Calculated properties

HfO$_2$ (monoclinic, P21/c), lattice-matched to the polar phase's (101) plane under -1% biaxial strain, in its own preferred orientation by energy | r2SCAN+rVV10 (remark: the monoclinic phase is strongly distorted) | average transverse effective charge Z*$_T$ of Hf 5.25 e | average transverse effective charge Z*$_T$ of O -2.62 e